Computed values

crystal  system  functional  remark  result
Pca2_1 HfO2 (111) slab in vacuum (5 cation layers)  polar c axis, F⁻ adsorption on the positive face and F-for-O substitution on the negative face, 2 of each per 45 Å² surface cell  r2SCAN+rVV10  not checked against measurements  energy of the parent bulk crystal relative to the bulk monoclinic (P21/c) phase 44.8 meV per cation; vacuum level difference between the polar faces (positive minus negative) 0.05 eV; ionisation energy minus that of the adsorbate-free film (taken from the bulk valence band edge, mean of both sides) -0.90 eV
unsupported 4-cation-layer Hf0.5Zr0.5O2 (001) slab cleaved from the monoclinic P21/c phase  Hf and Zr planes interleaved one by one, at the film's relaxed in-plane lattice constants, as-cut reference areas, both faces bare  PBEsol on r2SCAN+rVV10 geometries  not checked against measurements  energy of the parent bulk crystal relative to the bulk monoclinic (P21/c) phase 0.1 meV per cation
a free-standing (110) film of 4 cation layers cut from non-polar orthorhombic (Pbcn) ZrO2  indexed on a 5.0 × 5.6 × 5.2 Å cell, with 3 H2O taken up on each face per 39 Å² cell  LDA on r2SCAN+rVV10 geometries  not checked against measurements  energy of the parent bulk crystal relative to the bulk monoclinic (P21/c) phase 198.1 meV per cation